hexagonal GaN, Hg_Ga defect, charge +1, spin 1, about Cs symmetry, nucleus: Ga with 4 N at 1.93 to 1.97 Å, 1.97 Å from the atom with the most spin
functional: DD-PBE0 on HSE06 geometries
CQ(⁶⁹Ga): 14.6 MHz
N↑ − N↓ in the atom's Voronoi cell: -0.002 electrons

beta-Ga2O3 in C2/m, Tc on Ga's site, charge +1, spin 3/2, on the Ga site with 6 O at a mean 2.00 Å, about Cs symmetry, nucleus: Ga with 4 O at 1.82 to 1.86 Å, 3.38 Å from the atom with the most spin, mean of 2 alike, the lower in isotropic coupling's size of 2 such
functional: r2SCAN on HSE06 geometries
CQ(⁶⁹Ga): -20.2 MHz
N↑ − N↓ in the atom's Voronoi cell: 0.005 electrons